Calculated properties

Calculations on BAs (F-43m) with Zn on 3.12% of the B sites (1.1×10²¹ cm⁻³) (periodic array of neutral dopants, at the undoped r2SCAN lattice, no spin-orbit coupling) with LAK on r2SCAN geometries (remark: the same calculation in HSE06 missed its lab check) yield a calculated energy gap change of the dopant-free host with an equal number of holes in a homogeneous neutralizing background of 0.018 eV, a Drude effective mass of the pure host with as many valence-band holes on a homogeneous negative background of 0.358 m₀ and an unscreened free-carrier plasma energy of the dopant-free host under p-type jellium doping to the same carrier concentration of 2.10 eV.

With TASK on r2SCAN+rVV10 geometries, we obtain for V-substituted 2H-MoSe₂ (P63/mmc, 4.17% of Mo replaced, N_V = 6.7×10²⁰ cm⁻³) (bulk layered crystal, periodic array of neutral dopants, at the undoped r2SCAN+rVV10 lattice, no spin-orbit coupling) (remark: the same calculation in HSE06 missed its lab check) a calculated energy gap change of the dopant-free host with an equal number of holes in a homogeneous neutralizing background of 0.006 eV.

With LAK on r2SCAN geometries, we obtain for Ca-doped GaAs (F-43m, 6.25% of Ga sites substituted, 1.4×10²¹ cm⁻³) (periodic array of neutral dopants, at the undoped r2SCAN lattice, no spin-orbit coupling) (remark: the same calculation in HSE06 missed its lab check) a calculated energy gap change of the dopant-free host with an equal number of holes in a homogeneous neutralizing background of 0.001 eV, an optical gap widening in a charged cell of the undoped host with as many holes and a uniform negative background of 0.626 eV, a Drude effective mass of the pure host with as many valence-band holes on a homogeneous negative background of 0.456 m₀ and an unscreened free-carrier plasma energy of the dopant-free host under p-type jellium doping to the same carrier concentration of 2.04 eV.

With HSE06 on r2SCAN geometries, we obtain for Si₃Ge:Sb (P-4m2, [Sb] = 3.8×10²⁰ cm⁻³, 1.04% of Si sites) (ordered alloy, periodic array of neutral dopants, site beside 2 Si and 2 Ge, at the undoped r2SCAN lattice, site symmetry mm2, no spin-orbit coupling) (remark: this method missed its lab check; another form is close in energy, and other methods may prefer it) a calculated carrier-induced bandgap shift at matched electron density (undoped host, uniform neutralising background) of -0.017 eV.

Calculations on GaSb (F-43m) with Cd on 1.56% of the Ga sites (2.7×10²⁰ cm⁻³) (periodic array of neutral dopants, at the undoped r2SCAN+rVV10 lattice, no spin-orbit coupling) with LAK on r2SCAN geometries (remark: the same calculation in HSE06 missed its lab check) yield a calculated energy gap change of the dopant-free host with an equal number of holes in a homogeneous neutralizing background of -0.003 eV, an optical gap widening in a charged cell of the undoped host with as many holes and a uniform negative background of 0.317 eV, a Drude effective mass of the pure host with as many valence-band holes on a homogeneous negative background of 0.311 m₀ and an unscreened free-carrier plasma energy of the dopant-free host under p-type jellium doping to the same carrier concentration of 1.10 eV.

Calculations on InAlP₂:Mg (P-4m2, [Mg] = 3.4×10²⁰ cm⁻³, 3.12% of Al sites) (ordered alloy, periodic array of neutral dopants, at the undoped r2SCAN lattice, no spin-orbit coupling) with LAK on r2SCAN geometries (remark: the same calculation in HSE06 missed its lab check) yield a calculated energy gap change of the dopant-free host with an equal number of holes in a homogeneous neutralizing background of 0.012 eV, a Drude effective mass of the pure host with as many valence-band holes on a homogeneous negative background of 0.637 m₀ and an unscreened free-carrier plasma energy of the dopant-free host under p-type jellium doping to the same carrier concentration of 0.858 eV.

With r²SCAN, we obtain for ZnO:P (P63mc, [P] = 2.6×10²¹ cm⁻³, 6.25% of Zn sites) (periodic array of neutral dopants, at the undoped r2SCAN lattice, site symmetry m, no spin-orbit coupling) (remark: the same calculation in HSE06 missed its lab check) a calculated carrier-induced bandgap shift at matched electron density (undoped host, uniform neutralising background) of -0.057 eV, an optical bandgap increase of the undoped host with as many excess electrons in a homogeneous neutralizing background of 1.958 eV, an optical mass of the pristine host at the same free-electron density with compensating jellium of 0.583 m₀ and a bare plasma frequency ωp of the dopant-free host with equally many electrons in jellium of 2.50 eV.

With TASK on r2SCAN geometries, we obtain for c-BN:Mg (F-43m) with Mg_B on 6.25% of B sites, 5.3×10²¹ cm⁻³ (periodic array of neutral dopants, at the undoped r2SCAN lattice, no spin-orbit coupling) (remark: the same calculation in HSE06 missed its lab check) a calculated energy gap change of the dopant-free host with an equal number of holes in a homogeneous neutralizing background of 0.115 eV, a Drude effective mass of the pure host with as many valence-band holes on a homogeneous negative background of 0.729 m₀ and an unscreened free-carrier plasma energy of the dopant-free host under p-type jellium doping to the same carrier concentration of 3.17 eV.

With LAK on r2SCAN geometries, we obtain for Ge-doped BP (F-43m, 3.12% of B sites substituted, 1.3×10²¹ cm⁻³) (periodic array of neutral dopants, at the undoped r2SCAN lattice, no spin-orbit coupling) (remark: the same calculation in HSE06 missed its lab check) a calculated carrier-induced bandgap shift at matched electron density (undoped host, uniform neutralising background) of -0.011 eV, an optical mass of the pristine host at the same free-electron density with compensating jellium of 0.416 m₀ and a bare plasma frequency ωp of the dopant-free host with equally many electrons in jellium of 2.11 eV.

Calculations on F-43m GaSb containing 5.5×10²⁰ cm⁻³ of Sn_Ga defects (3.12% of Ga sites) (periodic array of neutral dopants, at the undoped r2SCAN+rVV10 lattice, no spin-orbit coupling) with TASK on r2SCAN geometries (remark: the same calculation in HSE06 missed its lab check) yield a calculated carrier-induced bandgap shift at matched electron density (undoped host, uniform neutralising background) of -0.003 eV.

Calculations on InGaZnO₄:Te (R3m, 11.1% substitution on the In site, [Te] = 1.4×10²¹ cm⁻³) (crystal with Ga and Zn in separate layers, periodic array of neutral dopants, at the undoped r2SCAN lattice, site symmetry m, no spin-orbit coupling) with TASK on r2SCAN geometries (remark: the same calculation in HSE06 missed its lab check; another form is close in energy, and other methods may prefer it) yield a calculated carrier-induced bandgap shift at matched electron density (undoped host, uniform neutralising background) of -0.034 eV, an optical bandgap increase of the undoped host with as many excess electrons in a homogeneous neutralizing background of 1.243 eV, an optical mass of the pristine host at the same free-electron density with compensating jellium of 0.473 m₀ and a bare plasma frequency ωp of the dopant-free host with equally many electrons in jellium of 1.99 eV.

With TASK on r2SCAN geometries, we obtain for F-43m CdTe containing 2.3×10²⁰ cm⁻³ of As_Te defects (1.56% of Te sites) (periodic array of neutral dopants, at the undoped r2SCAN+rVV10 lattice, no spin-orbit coupling) (remark: the same calculation in HSE06 missed its lab check) a calculated energy gap change of the dopant-free host with an equal number of holes in a homogeneous neutralizing background of 0.008 eV, an optical gap widening in a charged cell of the undoped host with as many holes and a uniform negative background of 0.169 eV, a Drude effective mass of the pure host with as many valence-band holes on a homogeneous negative background of 0.605 m₀ and an unscreened free-carrier plasma energy of the dopant-free host under p-type jellium doping to the same carrier concentration of 0.718 eV.

Calculations on F-43m GaP containing 7.7×10²⁰ cm⁻³ of Se_P defects (3.12% of P sites) (periodic array of neutral dopants, at the undoped r2SCAN lattice, no spin-orbit coupling) with LAK on r2SCAN geometries (remark: the same calculation in HSE06 missed its lab check) yield a calculated carrier-induced bandgap shift at matched electron density (undoped host, uniform neutralising background) of 0.000 eV.